Simulation summary

| formula | symmetry | theory | calculated electronic band gap [eV] |
|---|---|---|---|
| MnNa$_{2}$F$_{4}$ | No. 139 | DFT (PBE) | 1.05 |